amorphous oxide of Ga and Zn in the atomic ratio 2:1, Ga atom (bonded to 5 O; 3.60 Å from the defect) at an O vacancy with one H 2.0 Å away (charge -1; as H on metal; the missing O was bonded to 2 Ga and 2 Zn; the metals nearest to the vacant site are Ga at 1.5 Å, Zn at 1.6 Å, Ga at 2.0 Å, Zn at 2.7 Å and Zn at 2.8 Å)
functional: r2SCAN meta-GGA
remark: not checked against measurements; a learned potential made the glass; metals trap two of the electrons; without the cell's charged background, about 0.2 eV higher per unit of positive charge; with the core hole its sign may differ
Ga 1s binding energy shift in the initial-state approximation, relative to the Ga mean in the pristine film: -0.44 eV
Ga 1s binding energy shift in the initial-state approximation, relative to the same atom without the defect: -0.20 eV

(Mg, W)-codoped w-GaN with Mg on 12.5% and W on 4.17% of cation sites, 0 GPa, Ga₄₀Mg₆W₂N₄₈ quasirandom supercell, single configuration, one polar domain
functional: HSE06 hybrid DFT
remark: not checked against measurements
stress-form piezoelectric constant (e33): 0.89 C/m2
stress-form piezoelectric constant (e31): -0.39 C/m2
stress-form piezoelectric constant (e15): -0.24 C/m2
e31,f piezoelectric coefficient of a substrate-clamped film: -0.65 C/m2

(10-10) LaCl₃ surface, reaction La* + SMe2(g) → La(SMe2)* at a top La atom (originally bonded to 8 Cl), A = 1.96 nm² per surface cell
functional: ωB97M-V//r²SCAN+rVV10
remark: not checked against measurements
reaction energy of the ligand uptake step: -1.07 eV

amorphous SiO₂ surface with 4.1 OH groups per nm², band of the C-H stretch of CH bonded to two C and Ru (4 modes per cell) at the reacting site before the step O-H* + O-Ru(EtCp)* → (O)2Ru* + EtCpH (earlier: Ru(EtCp)(dmpd) binds at O-H and loses dmpd as Hdmpd; dmpd = 2,4-dimethylpentadienyl), A_cell = 1.5 nm²
functional: DFT (PBEsol)
remark: not checked against measurements; one small patch, and a learned potential made the glass; rough, from few k-points
infrared band strength per cell, summed over the two in-plane axes: 4.7 km/mol

AuAl2 (space group Fm-3m), free-standing 1.49 nm diameter [110] nanowire, 41 atoms per repeat, as Al27Au14, 300 K, current along the wire
functional: PBEsol + non-self-consistent spin-orbit coupling on rescaled r²SCAN geometries
remark: not checked against measurements; partly reconstructed from the ideal cut
ballistic-limit conductance (chemical potential shift Δμ = -0.2 eV): 9.41 G₀
ballistic-limit conductance (chemical potential shift Δμ = -0.1 eV): 9.53 G₀
ballistic-limit conductance (chemical potential shift Δμ = +0.1 eV): 10.9 G₀
ballistic-limit conductance (chemical potential shift Δμ = +0.2 eV): 10.9 G₀

C-type Y2O3, Mn on Y's site, on the Y site with 6 O neighbours at a mean 2.28 Å, net spin 4 μB at charge 0 and 5 μB at charge -1
functional: HSE06 hybrid DFT
remark: such values missed their lab check
reorganization energy in charge state 0, from the optimized geometry of charge state -1: 1.65 eV
mean number of phonons emitted (Huang–Rhys factor) on relaxing in charge state 0 from the charge -1 geometry: 37
effective mode energy in charge state 0, one-dimensional 0/-1 configuration coordinate: 42 meV
reorganization energy in charge state -1, from the optimized geometry of charge state 0: 1.84 eV
mean number of phonons emitted (Huang–Rhys factor) on relaxing in charge state -1 from the charge 0 geometry: 51
effective mode energy in charge state -1, one-dimensional 0/-1 configuration coordinate: 33 meV

hydroxylated monoclinic HfO2(-111), with 2.3 terminal OH and 2.3 bridging OH per nm², Cl atom (bonded to Si; accepting an H bond from O) of intact adsorbed SiMeCl3, coverage 0.76 per nm²
functional: r²SCAN on r²SCAN+rVV10 geometries
remark: at best metastable, as a reacted form is lower
Bader charge on Cl in the ground state: -0.76 e
atoms-in-molecules (AIM) charge on Cl with the core vacancy present and its charge counted: 0.01 e
gain in QTAIM electron population of the adsorbate due to the core hole (exaggerates the charge transfer): 0.14

ruthenium metal (Ru) (space group No. 194), random substitution of ruthenium by niobium, defect-to-lattice-site ratio 3.1:100, frozen ions, orientationally averaged
functional: r²SCAN + Kubo-Greenwood on PBEsol geometries
residual resistivity ρ_0: 7.7 uOhm cm
ratio of residual resistivity ρ_0 to defect content: 2.5 μΩ cm per % of sites

HI* → H* + I* on PF₃-precovered Mo(110) (3.6 PF₃/nm²), lateral cell area: 1.12 nm²
functional: r²SCAN+rVV10//rev-vdW-DF2
remark: not checked against measurements
reaction energy for separately adsorbed reactants and products: -2.55 eV

amorphous InGaZn₄O₇ with an amorphous Al₂O₃ overlayer, added Mg atom (bonded to 5 O at 1.95 to 2.17 Å; 2.3 Å into the amorphous InGaZn4O7 from the interface) at Mg on Zn's site with added H (charge +1; 2.2 Å into the amorphous InGaZn4O7 from the interface) in a stack
functional: HSE06 ΔSCF
remark: atoms' shifts narrowly missed their lab check; one small model of the interface
Mg 2p peak position (binding energy, amorphous InGaZn₄O₇ VBM at zero, calibrated to one experimental peak): 47.25 eV

(Al, Ta):Hf₀.₅Zr₀.₅O₂, antipolar orthorhombic Pbca, Al/(all cations) = 6.25%, Ta/(all cations) = 6.25%, in-plane lattice fixed to the polar phase's (001) plane at -2% biaxial strain, most stable orientation of this phase, one Hf₁₄Zr₁₄Al₂Ta₂O₆₄ special quasirandom structure
functional: DFT-LDA
remark: not checked against measurements
film energy relative to the polar orthorhombic phase (Pca2_1) film: -20.4 meV per formula unit

aluminum nitride (AlN), S(N)–Ti(Al) pair, charge +1, spin 1/2, about Cs symmetry, nucleus: Al with 4 N at 1.85 to 1.94 Å, 2.72 Å from the atom with the most spin
functional: PBEsol on HSE06 geometries
remark: the isotropic part lacks core polarization
²⁷Al Fermi contact coupling A_iso: -2.07 MHz
²⁷Al dipolar hyperfine coupling b (A_∥ = a_iso + 2b): 0.70 MHz

β-Si₃N₄(0001) terminated with 6.0 NH₂ and 6.0 NH groups per nm², reaction N-SiCl3* + NH2 → N-SiCl2(NH2)* + Cl (ligand's substitution by a radical; following N-H* + SiCl4 → N-SiCl3* + HCl; the grafted Si is bonded to one NH of the surface), lateral cell area of 1.50 nm²
functional: HSE06-D3(BJ)//r²SCAN+rVV10
remark: not checked against measurements; its electronic state is in doubt
E_act, measured from the start of the reaction coordinate: 0.38 eV
relative energy of the transition state (zero = separated reactants): 0.08 eV
reverse barrier from the adsorbed products: 0.80 eV
energetic span δE, max(E_j − E_i) with state j after state i, desorption included: 0.81 eV

F-terminated Ge(111) with one F per top-layer Ge atom, etch step Cl2(g) → Cl (on its neighbour Ge) + Cl (on the site's own Ge), with the surface's Ge-Ge (the named bond) parted (the first reaction of Cl2 near the Ge-Ge back bond of (*Ge)2GeF2; once the site has reacted with 1 F2), A = 1.25 nm² per surface cell
functional: RPBE//r²SCAN+rVV10
remark: not checked against measurements; an adsorbed atom starts beneath the surface
ΔE_ads before reaction (negative if bound): 0.26 eV
E(product) − E(separated reactants): -0.80 eV

N₃Nb₄ (space group No. 139), Ni(N), lowest-energy inequivalent site, rich limits bounded by the elemental phases or spontaneous vacancy formation, competing compounds not considered
functional: RPBE on r²SCAN geometries
remark: not checked against measurements
heat of solution of bulk nickel at the Nb-rich limit: 2.38 eV
heat of solution of bulk nickel at the N-rich limit: 4.21 eV

ScAl (space group Pm-3m), antisite disorder, long-range order parameter 0.00, where 1 is ordered and 0 random, begun with parallel moments, atoms at rest, averaged over directions
functional: PBEsol + Kubo-Greenwood
remark: not checked against measurements; the lattice partly rebuilt itself on relaxing; a cell changed shape, which a film might not allow; relaxed without spin
spin-resolved residual resistivity for spin aligned with the starting magnetization: 340 uOhm cm
residual electrical resistivity of the down-spin subband alone (initial moments taken as spin up): 340 uOhm cm

4H-silicon carbide (space group No. 186), P(Si)–Ti(Si) pair, 4H polytype, charge 0, spin 1/2, on the quasi-cubic site of Si and the quasi-cubic site of Si, about C1 symmetry, nucleus: Si with 4 C at 1.87 to 1.90 Å, 3.03 Å from the atom with the most spin
functional: HSE06 hybrid DFT
Voronoi atomic spin population ρ: 0.011 electrons
N_s↑ − N_s↓ in the atom's PAW sphere: 0.002 electrons
atomic p spin population ρ_p (PAW sphere): 0.001 electrons
d-orbital spin population in the atom's PAW sphere: 0.002 electrons

pristine Nb(110), ordered monolayer of the amine C8H19N (R-NH2 → RNH2*, R = octyl), packing density 3.72 molecules/nm², 2 per supercell
functional: BEEF-vdW on rev-vdW-DF2 geometries
remark: this kind of calculation missed its lab check; such changes were mostly too negative
ΔΦ: -2.31 eV

amorphous In-Ga-Zn oxide (In:Ga:Zn = 3:1:1), In atom (neighbours O at 2.14, 2.16, 2.20, 2.21, 2.26 and 2.27 Å; nearest metal In at 3.04 Å; 3.78 Å from the defect) at an O vacancy holding one H (charge 0; as H on metal; the missing O was bonded to 3 In; nearest metals In at 2.0 Å, In at 2.1 Å, In at 2.1 Å, Ga at 3.5 Å and In at 3.8 Å)
functional: HSE06 on r²SCAN geometries
remark: not checked against measurements; a learned potential made the glass; it may ionize in a larger cell; this method's Ga and In couplings were 30 to 70% too small in two measured radicals; the isotropic part lacks core polarization; this form is never the stable one in HSE06
A_iso(¹¹⁵In): 107 MHz
principal value of A(¹¹⁵In) with the smallest magnitude: 105 MHz
¹¹⁵In HFCC (intermediate-magnitude principal component): 106 MHz
¹¹⁵In hyperfine interaction along the principal axis of strongest coupling: 111 MHz

cubic boron nitride, Co(B), charge 0, spin 1, about Cs symmetry, nucleus: Co with 4 N at 1.77 to 1.79 Å, part of the defect and with the most spin
functional: DD-PBE0 on HSE06 geometries
remark: not checked against measurements; the sign means little, as η is near 1
e²Qq/h (⁵⁹Co): -51.4 MHz

O-doped InAlP₂ (P4̅m2), 3.12% O_P, 6.8×10²⁰ cm⁻³, long-range-ordered alloy, regularly spaced neutral dopants, constrained to the pristine r2SCAN cell, no SO coupling
functional: TASK on r²SCAN geometries
remark: not checked against measurements
calculated band-centre energy of the second-lowest majority-spin gap-state band, referenced to the VBM: 2.16 eV
calculated E_min − E_VBM of the second-lowest majority-spin impurity band in the gap: 2.07 eV
calculated top of the second-lowest in-gap impurity band (majority spin) vs. VBM: 2.29 eV
electron occupancy of the next-to-lowest majority-spin impurity band in the gap: 0.0 %
percentage of the second-lowest majority-spin gap impurity band residing on the O atom: 5 %
contribution from atoms neighbouring the O impurity to the second-lowest-lying majority-spin defect band in the gap: 45 %

hydroxylated monoclinic ZrO2(-111), with 4.5 bridging OH per nm², N atom (in C16H41HfN4; bonded to H, 2 C and Hf; donating an H bond to O) of reacted Hf(NEt2)4 (turned into C16H41HfN4 (with H from the slab, on O)), coverage 0.56 per nm²
functional: r²SCAN ΔSCF on r²SCAN+rVV10 geometries
remark: its lab check passed, but had no case like this; other products may be lower
N 1s binding energy (referenced to the vacuum level of the adsorbate-free surface, calibrated to one measured line): 404.02 eV

elementary step Al(C2H5)2(Cp)* -> Al(C₂H₅)₂* + (Cp)* on the Al/Ni-terminated NiAl(110) slab
functional: r²SCAN+rVV10//rev-vdW-DF2
remark: the same calculation in rev-vdW-DF2 missed its lab check; an adsorbate's ring lies on the surface, and has nearly left its metal; no saddle was found on the path
E_max(proposed path) − E(adsorbed reactant): 0.20 eV

calcium fluoride (CaF₂) (space group No. 225), O(F)–Fᵢ pair, charge 0, C3v symmetry, local vibrational mode: the only one found about its light atoms, mainly a stretch of F-O
functional: r2SCAN meta-GGA
remark: the ground state's spin is unsure; the defect has a further local mode, which wasn't calculated
proportion of the vibrational mode's kinetic energy localised on the oxygen of the defect: 0.55
proportion of the vibrational mode's kinetic energy localised on the fluorine of the defect: 0.45
angle between ⟨111⟩ and the displacement of the defect O atom: 0 °